Q: What does DFT (PBEsol) give for tetragonal GaHf₅Mn₄ (P4/mmm, no. 123)?
A: The magnetic moment per atom is 0.16 μB per atom.

Q: What does DFT (r2SCAN) give for monoclinic Co₈Cu₂Ni (C2/m, no. 12)?
A: The mean Cu–neighbor distance (12 nearest neighbors) is 2.511 Å.

Q: What does r2SCAN+rVV10 give for tetragonal Cu₈Ni₄Sr (I4/mmm, no. 139)?
A: The formation enthalpy is 0.02 eV per atom.

Task: estimate the B1WC result for monoclinic AsIn₃P₂ (Pm, no. 6).
Answer: calculated width of the largest electronic gap close to E_F 0.980 eV and calculated gap between the highest occupied and lowest unoccupied levels 0.980 eV

Task: estimate the TASK result for Li substituting for Hg in Rb2HgO2 (I4/mmm) (1 in 9).
Answer: net spin magnetisation per cell 1 Bohr magnetons and maximum site-projected spin moment 0.387 Bohr magnetons

Task: estimate the DFT (PBEsol) result for a thin (100)-oriented layer of CaIn₂Pd₄ (roughly 8 angstroms thick, using the ordered phase's crystallographic axes, outermost indium atoms replaced by lead) (remark: doubtful).
Answer: average DOS within approximately ±0.2 eV of the Fermi level 0.595 states/eV per atom

Task: estimate the PBEsol+DMFT result for SrRh2Ga2 (I4/mmm).
Answer: largest screened d-shell local moment in the paramagnetic phase 0.000 Bohr magnetons, largest instantaneous d-shell moment m_inst 1.130 Bohr magnetons and m*/m_band 1.040

Task: estimate the r2SCAN+SOC result for rhombohedral N₈TaY₃Zr₃ (R3̄m, no. 166).
Answer: average DOS within approximately ±0.4 eV of the Fermi level 0.176 states/eV per atom

Task: estimate the hybrid DFT (HSE06) result for Ca2Mn2VO8 (C2).
Answer: density 4.065 g/cm^3, average nearest-neighbor distance ⟨d_NN⟩ 1.926 Å, a 11.04 Å, b lattice parameter 5.951 Å, c-axis lattice parameter 4.894 Å and conventional-cell β 110.3 deg

Q: What does hybrid DFT (HSE06) give for the (112̄0) surface of rhombohedral AlBaZn₂ (R3̄m, no. 166) (film thickness 6.6 Å)?
A: The work function is 3.21 eV.

Q: What does DFT (r2SCAN) give for the (001) surface of tetragonal Ni₄P₂Yb (P4₂/mnm, no. 136) (film thickness 7.1 Å) (remark: doubtful)?
A: The average DOS within approximately ±0.2 eV of the Fermi level is 1.232 states/eV per atom.

Q: What does hybrid DFT (HSE06) give for Ba2Au2SnAs (P-6m2) (remark: doubtful)?
A: The average DOS within approximately ±0.4 eV of the Fermi level is 0.365 states/eV per atom.

Task: estimate the DFT (PBEsol) result for Nb2ZrCr (Cmmm).
Answer: K_0 156 GPa

Task: estimate the DFT (r2SCAN) result for a neutral missing silver atom (v_Ag) (site 1 of 3) in triclinic Ag₅AuZn₆ (P1̄, no. 2) (24-atom simulation cell) (remark: doubtful: the k-mesh, or the interpolation on it, may be too coarse).
Answer: average DOS within approximately ±0.4 eV of the Fermi level 0.254 states/eV per atom

Q: What does PET-OMat-S (machine-learned potential) give for a silicon dopant on a phosphorus site (Si_P) (site 2 of 3) in monoclinic In₆N₂P₃Sb (Pm, no. 6) (1 out of 6)?
A: The substitutional energy is 1.49 eV.

Task: estimate the DFT (r2SCAN) result for a selenium dopant on a chlorine site (Se_Cl) in cubic Cl₃InMg (Pm3̄m, no. 221) (1 out of 24) (remark: doubtful: the cell's symmetry or starting geometry may have kept it from a lower structure).
Answer: substitutional energy 2.84 eV